Q: What does r2SCAN with HSE06's shift give for Al₂O₃-Y₂O₃ glass (47 mol% Y₂O₃, balance Al₂O₃) (remark: a learned potential made the glass)?
A: The calculated optical band gap E_g from the Tauc plot is 5.66 eV and the index of refraction at 633 nm is 1.834.

Task: estimate the r2SCAN with HSE06's shift result for amorphous Ge43Sb20Te19Se18 (remark: a learned potential made the glass; this method failed a lab check: Tauc gap, between like materials).
Answer: calculated optical band gap E_g from the Tauc plot 0.349 eV

Task: estimate the r2SCAN with HSE06's shift result for amorphous Ge48Sb17Se27S8 (remark: a learned potential made the glass; this method failed a lab check: Tauc gap, between like materials).
Answer: calculated optical band gap E_g from the Tauc plot 0.452 eV

Task: estimate the r2SCAN with HSE06's shift result for TiO₂-GeO₂-La₂O₃ glass (41.8 mol% GeO₂ and 13 mol% La₂O₃, balance TiO₂) (remark: a learned potential made the glass).
Answer: calculated optical band gap E_g from the Tauc plot 4.45 eV and index of refraction at 633 nm 2.065

Q: What does r2SCAN with HSE06's shift give for SnO₂-Ga₂O₃-ZnO glass (19 mol% Ga₂O₃ and 8.3 mol% ZnO, balance SnO₂) (remark: a learned potential made the glass)?
A: The calculated optical band gap E_g from the Tauc plot is 2.49 eV and the index of refraction at 633 nm is 2.030.

Task: estimate the r2SCAN with HSE06's shift result for amorphous Al87Ba13 oxynitride with 38% N (remark: a learned potential made the glass).
Answer: calculated optical band gap E_g from the Tauc plot 4.15 eV and index of refraction at 633 nm 1.866

Q: What does r2SCAN with HSE06's shift give for P₂O₅-doped SiO₂ glass (13.6 mol% P₂O₅) (remark: a learned potential made the glass)?
A: The calculated optical band gap E_g from the Tauc plot is 8.03 eV and the index of refraction at 633 nm is 1.485.

Task: estimate the r2SCAN with HSE06's shift result for HfO₂-Ta₂O₅-Nb₂O₅-Y₂O₃ glass (21.9 mol% Ta₂O₅, 18.2 mol% Nb₂O₅ and 5.8 mol% Y₂O₃, balance HfO₂) (remark: a learned potential made the glass).
Answer: calculated optical band gap E_g from the Tauc plot 4.45 eV and index of refraction at 633 nm 2.106

Q: What does r2SCAN with HSE06's shift give for Se₅₃Ge₃₈In₉ glass (remark: a learned potential made the glass; this method failed a lab check: Tauc gap, between like materials)?
A: The calculated optical band gap E_g from the Tauc plot is 0.929 eV.

Q: What does r2SCAN with HSE06's shift give for amorphous Hf93Pb7 oxide (remark: a learned potential made the glass)?
A: The calculated optical band gap E_g from the Tauc plot is 4.71 eV and the index of refraction at 633 nm is 2.114.

Q: What does r2SCAN with HSE06's shift give for amorphous Sn62In27Ga6Si5 oxide (remark: a learned potential made the glass)?
A: The calculated optical band gap E_g from the Tauc plot is 2.30 eV and the index of refraction at 633 nm is 2.058.

Task: estimate the r2SCAN with HSE06's shift result for La₂O₃-ZrO₂-SrO-HfO₂ glass (31.8 mol% ZrO₂, 27.8 mol% SrO and 7.9 mol% HfO₂, balance La₂O₃) (remark: a learned potential made the glass).
Answer: calculated optical band gap E_g from the Tauc plot 5.15 eV and index of refraction at 633 nm 2.026

Q: What does r2SCAN with HSE06's shift give for amorphous Si75Zr25 oxynitride with 59% N (remark: a learned potential made the glass)?
A: The calculated optical band gap E_g from the Tauc plot is 3.62 eV and the index of refraction at 633 nm is 2.039.

Q: What does r2SCAN with HSE06's shift give for La₂O₃-ZrO₂ glass (33.3 mol% ZrO₂, balance La₂O₃) (remark: a learned potential made the glass)?
A: The calculated optical band gap E_g from the Tauc plot is 5.00 eV and the index of refraction at 633 nm is 2.093.

Task: estimate the r2SCAN with HSE06's shift result for amorphous Si68Ca32 oxynitride with 37% N (remark: a learned potential made the glass).
Answer: calculated optical band gap E_g from the Tauc plot 5.27 eV and index of refraction at 633 nm 1.756

Task: estimate the r2SCAN with HSE06's shift result for amorphous As22Ge14Se64 (remark: a learned potential made the glass; this method failed a lab check: Tauc gap, between like materials).
Answer: calculated optical band gap E_g from the Tauc plot 1.66 eV

Q: What does r2SCAN with HSE06's shift give for HfO₂-doped Ta₂O₅ glass (24.6 mol% HfO₂) (remark: a learned potential made the glass)?
A: The calculated optical band gap E_g from the Tauc plot is 4.66 eV and the index of refraction at 633 nm is 2.076.

Q: What does r2SCAN with HSE06's shift give for La₂O₃-Al₂O₃-HfO₂-SiO₂ glass (26 mol% HfO₂, 21.4 mol% Al₂O₃ and 21.4 mol% SiO₂, balance La₂O₃) (remark: a learned potential made the glass)?
A: The calculated optical band gap E_g from the Tauc plot is 5.96 eV and the index of refraction at 633 nm is 1.888.

Task: estimate the r2SCAN with HSE06's shift result for amorphous Si30Zn30Ga20Ge20 oxide (remark: a learned potential made the glass).
Answer: calculated optical band gap E_g from the Tauc plot 4.03 eV and index of refraction at 633 nm 1.721

Task: estimate the r2SCAN with HSE06's shift result for Te₅₆S₂₀Ag₁₅Ge₉ glass (remark: a learned potential made the glass; this method failed a lab check: Tauc gap, between like materials).
Answer: calculated optical band gap E_g from the Tauc plot 0.305 eV

Task: estimate the r2SCAN with HSE06's shift result for Ta₂O₅-doped ZrO₂ glass (18.3 mol% Ta₂O₅) (remark: a learned potential made the glass).
Answer: calculated optical band gap E_g from the Tauc plot 4.88 eV and index of refraction at 633 nm 2.166

Task: estimate the r2SCAN with HSE06's shift result for amorphous Hf67Si27Zr6 oxide (remark: a learned potential made the glass).
Answer: calculated optical band gap E_g from the Tauc plot 5.80 eV and index of refraction at 633 nm 1.913

Task: estimate the r2SCAN with HSE06's shift result for Si₀.₈Y₀.₁₄Mg₀.₀₆O₀.₇₅N₀.₇₅ glass (remark: a learned potential made the glass).
Answer: calculated optical band gap E_g from the Tauc plot 4.65 eV and index of refraction at 633 nm 1.852

Q: What does r2SCAN with HSE06's shift give for Al₂O₃-Y₂O₃ glass (32 mol% Y₂O₃, balance Al₂O₃) (remark: a learned potential made the glass)?
A: The calculated optical band gap E_g from the Tauc plot is 5.79 eV and the index of refraction at 633 nm is 1.781.

Task: estimate the r2SCAN with HSE06's shift result for Si₀.₅₉B₀.₂₁Al₀.₂O₁.₀₃N₀.₅₁ glass (remark: a learned potential made the glass).
Answer: calculated optical band gap E_g from the Tauc plot 5.54 eV and index of refraction at 633 nm 1.672

Q: What does r2SCAN with HSE06's shift give for HfO₂-SiO₂-La₂O₃ glass (37 mol% SiO₂ and 5.8 mol% La₂O₃, balance HfO₂) (remark: a learned potential made the glass)?
A: The calculated optical band gap E_g from the Tauc plot is 5.82 eV and the index of refraction at 633 nm is 1.881.

Task: estimate the r2SCAN with HSE06's shift result for SiO₂-GeO₂-P₂O₅ glass (23.3 mol% GeO₂ and 5.8 mol% P₂O₅, balance SiO₂) (remark: a learned potential made the glass).
Answer: calculated optical band gap E_g from the Tauc plot 5.93 eV and index of refraction at 633 nm 1.505

Task: estimate the r2SCAN with HSE06's shift result for Al₂O₃/TiO₂-doped HfO₂ glass (8.7 mol% Al₂O₃ and 8.7 mol% TiO₂) (remark: a learned potential made the glass).
Answer: calculated optical band gap E_g from the Tauc plot 4.31 eV and index of refraction at 633 nm 2.050

Q: What does r2SCAN with HSE06's shift give for Te₄₄Ge₃₂As₂₄ glass (remark: a learned potential made the glass; this method failed a lab check: Tauc gap, between like materials)?
A: The calculated optical band gap E_g from the Tauc plot is 0.524 eV.

Task: estimate the r2SCAN with HSE06's shift result for PbO-TeO₂ glass (37 mol% PbO, balance TeO₂) (remark: a learned potential made the glass).
Answer: calculated optical band gap E_g from the Tauc plot 3.49 eV and index of refraction at 633 nm 2.213

Q: What does r2SCAN with HSE06's shift give for Si₀.₅₈B₀.₄₂O₀.₇₇N₀.₆₈ glass (remark: a learned potential made the glass)?
A: The calculated optical band gap E_g from the Tauc plot is 5.11 eV and the index of refraction at 633 nm is 1.684.

Task: estimate the r2SCAN with HSE06's shift result for amorphous Al27Mg25Si25P23 oxide (remark: a learned potential made the glass).
Answer: calculated optical band gap E_g from the Tauc plot 6.56 eV and index of refraction at 633 nm 1.554